CsCl-type RhIn (space group No. 221); WC; density of states within about 0.4 eV of the Fermi level: 0.515 states/eV per atom
tetragonal TiPd9Te2 (space group No. 123); r2SCAN; density of states within about 0.4 eV of the Fermi level: 0.697 states/eV per atom
tetragonal Ti4TaRu3Al2 (space group No. 99), Vac(Ti)× center (site 4 of 4), periodic cell with 40 atoms; r2SCAN+rVV10; density of states within about 0.4 eV of the Fermi level: 0.749 states/eV per atom
monoclinic TaW3Mo3N7 (space group No. 8), Vac(Mo)× center (site 3 of 3), periodic cell with 42 atoms; r2SCAN+D3(BJ)-ATM; density of states within about 0.4 eV of the Fermi level: 0.397 states/eV per atom
tetragonal Cd2SeTe (space group No. 129), Ga(Cd) center (next to 1 Se and 5 Te), Ga doping level: 25%; rev-vdW-DF2; density of states within about 0.4 eV of the Fermi level: 0.216 states/eV per atom
tetragonal Ca2Pt3InGa4 (space group No. 115), Pt(Ga)× center (site 1 of 3), periodic cell with 30 atoms; r2SCAN+SOC; density of states within about 0.4 eV of the Fermi level: 0.428 states/eV per atom
cubic Nb6MnRh (space group No. 200), Mn(Nb)× center, periodic cell with 32 atoms; r2SCAN+rVV10 (remark: doubtful: the cells may be in different spin or electronic states, so their differences needn't come from the stated change); density of states within about 0.4 eV of the Fermi level: 0.943 states/eV per atom; spin polarisation near the Fermi level: -12.20 %; net spin moment of the cell: 11.5 μB; largest spin moment on one atom: 3.280 μB
tetragonal Pt2Al (space group No. 139), O(i)× center, periodic cell with 27 atoms; r2SCAN; density of states within about 0.4 eV of the Fermi level: 0.331 states/eV per atom